crystal & symmetry & system & functional & remark & result \\
\hline
MgO & Fm-3m & Ag on Mg's site, charge +2, spin 1/2, about D4h symmetry, nucleus: Ag with 6 O at 2.02 to 2.17 Å, part of the defect and with the most spin & DD-PBE0 on HSE06 geometries & - & Voronoi spin population of the atom 0.315 electrons \\
C-type yttrium oxide & - & Ge–vacancy defect pair (GeY–VY), charge -1, spin 1/2, on the Y site with 6 O at a mean 2.28 Å and the Y site with 6 O at a mean 2.28 Å, about C1 symmetry, nucleus: O with 2 Y at 2.21 to 2.22 Å, with the most spin & HSE06 & this charge is never the stable one & oxygen-17 hyperfine interaction tensor eigenvalue closest to zero 90.4 MHz; ¹⁷O principal hyperfine coupling constant (middle by magnitude) 93.2 MHz; ¹⁷O principal hyperfine coupling constant (largest in magnitude) -294 MHz; core contribution to the ¹⁷O Fermi contact term 110 MHz \\
α-Al2O3 & R-3c & C on O's site next to interstitial H, net spin 1 μB at charge +2 and 0 μB at charge +1, in a metastable form at charge +2 & DD-r²SCAN & one charge is never the lowest (negative U) & (+1/+2) charge transition level above the VBM 3.01 eV; (+1/+2) charge transition level below the CBM 7.14 eV \\
non-crystalline sp² BN & - & reaction B-N + HBr → B-Br + H-N of one molecule with one B-N bond, 1.45 Å reactive B–N bond, one picked for a low TS, attacked B: 3 N neighbours, leaving-group N: 3 B neighbours at 112° and 115° to the bond, before molecule arrival & r²SCAN+rVV10 & the glass is a bond-switching model & QTAIM charge of the attacked B center 2.26 e; Bader charge on the leaving N atom -2.27 e \\
Si dangling bond back-bonded to one Ge, one O and one Si near the interface of HfO$_2$/SiO$_2$ on Si$_{0.5}$Ge$_{0.5}$(001) pseudomorphically strained to Si & - & 0.4 Å into the Si0.5Ge0.5 from interface 4, the lower (001) face of Si0.5Ge0.5 against SiO2, total charge 0, reaction: among the atoms of Si• + HF, a step that breaks Hf-F and forms Si-F & HISS & one path at one site in one model; a more direct path may be much lower; the products have a lower arrangement; not checked against measurements & reverse reaction barrier 1.00 eV \\
gas-phase abstraction Sc(Me-amd)3 + H → Sc(CH3NC(CH2)NCH3)(Me-amd)2 + H2 & - & Me-amd: N,N'-dimethylacetamidinate & transition-state theory with Eckart tunneling on ωB97M-V//ωB97X-D3(BJ) & not checked against measurements & log₁₀ reaction probability per collision (100 °C, high-pressure limit) -6.5; log₁₀ reaction probability per collision (200 °C, high-pressure limit) -5.7; log₁₀ reaction probability per collision (300 °C, high-pressure limit) -5.1; log₁₀ reaction probability per collision (400 °C, high-pressure limit) -4.6 \\
amorphous In-Ga-Zn oxide (In:Ga:Zn = 1:3:6) & - & Ga atom (bonded to 4 O; 3.06 Å from the defect) at an O vacancy holding two H (charge +2; as one H on metal and a hydroxyl; the missing O was bonded to 1 Ga and 3 Zn; nearest metals Ga at 1.6 Å, Zn at 2.1 Å, Zn at 2.1 Å, Zn at 2.6 Å and In at 3.4 Å) & LAK on r²SCAN geometries & such values missed their lab check; a learned potential made the glass & quadrupole interaction constant C_Q of the ⁷¹Ga nucleus -18.6 MHz \\
monoclinic hafnium oxide & - & Fe interstitial (Fe$_{\mathrm{i}}$), ground-state structure at each charge state q & r2SCAN & the supercell may bias an open shell's anisotropy; not checked against measurements & lowest principal elastic dipole moment at charge +1 and E$_F$ = E$_v$ (positive sign: defect expands the lattice) 1.8 eV; middle principal elastic dipole moment at charge +1, Fermi level at VBM (sign convention: positive expands the crystal) 9.0 eV; highest principal component of the elastic dipole tensor, P$_{max}$ (charge state +1, Fermi level at the valence band maximum, positive for expansion of the host) 14.0 eV \\
reaction HI* → H* + I* on Rh(111) precovered with 1.9 (MeCp) per nm² & - & surface cell area 1.57 nm² & RPBE//rev-vdW-DF2 & not checked against measurements; a bond is so stretched that an adsorbate may be little more than its pieces; includes a transfer of charge that depends on the cell, and is probably overstated & energy change of the surface reaction, each species adsorbed on its own -1.84 eV \\
amorphous In-Zn oxide (In:Zn = 5:1) & - & O atom (neighbours In at 2.01 Å (which has 5 O), In at 2.02 Å (5 O), In at 2.11 Å (6 O)), defect-free, quenched sample 7, rearranged to a lower form, 1 eV broadening, energy scale calibrated to ZnO's measured peak & r²SCAN with half a core hole & such values missed their lab check; a learned potential made the glass & O K-edge absorption onset at a cross section of 0.25 Mb 531.63 eV; normalized first moment of the O K-edge XAS spectrum over 528–548 eV 538.49 eV; E$_{peak}$ (O K-edge XAS, peak 1 of 3) 534.7 eV; E$_{peak}$ (O K-edge XAS, 2nd of 3 peaks) 539.6 eV; O K-edge photoabsorption peak location (no. 3 of 3) 546.2 eV \\
RuTi & Pm-3m & O trapped at a vacancy of Ti, O next to 1 Ru and 4 Ti, one Ru atom moved from its own site to a site of Ti, including the vacancy's formation, O taken from H2O with release of H2, removed Ti referred to the pure element & r2SCAN & not checked against measurements & dissolution energy neglecting zero-point vibrations 3.55 eV; E$_{sol}$ (with ZPE) 3.33 eV \\
clean Cu(111) surface & - & surface Cu atom (bonded to 9 Cu, and to Al of the adsorbate; 0.1 Å below the adsorbate-free surface's top heavy atom) beside intact adsorbed Al(OMe)3, coverage = 1.14/nm2 & PBEsol ΔSCF on r²SCAN+rVV10 geometries & its lab check passed, but had no case like this & Cu 2p3/2 binding energy (referenced to the Fermi level, calibrated to one measured line) 932.97 eV; Cu 2p3/2 binding energy shift relative to the substrate peak 0.16 eV \\